According to PBEsol + non-self-consistent spin-orbit coupling on rescaled r2SCAN geometries, a freestanding 1.22 nm thick membrane with (101) surface orientation, made of Al-Zr compound Al3Zr [I4/mmm] (D0₂₃, 25 atomic layers, symmetric Al termination, cleaved 0.49 Å above the next Al plane, 300 K, transport along [1-1-1]) (remark: not checked against measurements) has a Sharvin conductance per unit width with EF shifted by -0.2 eV of 4.53 G₀/nm, a Sharvin conductance per unit width with EF shifted by -0.1 eV of 4.47 G₀/nm, a Sharvin conductance per unit width with EF shifted by +0.1 eV of 4.07 G₀/nm and a Sharvin conductance per unit width with EF shifted by +0.2 eV of 3.90 G₀/nm.

According to r2SCAN, an O atom (bonded to 1 In, 1 Ga and 2 Zn; 3.31 Å from the defect) at interstitial H (charge -1; as H on metal; nearest metals Zn at 1.7 Å, Ga at 1.9 Å, Zn at 2.4 Å, Ga at 2.5 Å and In at 3.4 Å) in amorphous In-Ga-Zn oxide (In:Ga:Zn = 1:2:1) (remark: such values missed their lab check; a learned potential made the glass; usually not the lowest form at this charge) has an electric quadrupole coupling constant C_Q of the O-17 nucleus of -4.23 MHz and an electric field gradient asymmetry parameter of 0.73.

According to r2SCAN+rVV10 on rescaled rev-vdW-DF2 geometries, a layer of atomic O on the Al-terminated γ-TiAl(110) surface (indices of the four-atom cell, 10.2 O atoms/nm²) (remark: the same calculation in rev-vdW-DF2 missed its lab check on pure metals; the slab may have a lower magnetic state) has an average adsorption energy per O atom relative to H2O(g) − H2(g), negative if exothermic of -2.18 eV.

According to r2SCAN, a Ga atom (bonded to 4 O; 3.82 Å from the defect) at an O vacancy (charge 0; the missing O was bonded to 2 Ga and 1 Zn; nearest metals Ga at 1.6 Å, Ga at 1.7 Å, Zn at 2.6 Å, Ga at 3.0 Å and Ga at 3.3 Å) in a-Ga-Zn-O (cation ratio Ga:Zn = 5:1) (remark: such values missed their lab check; a learned potential made the glass) has a C_Q(⁷¹Ga) of 18.6 MHz and an electric field gradient asymmetry parameter of 0.82.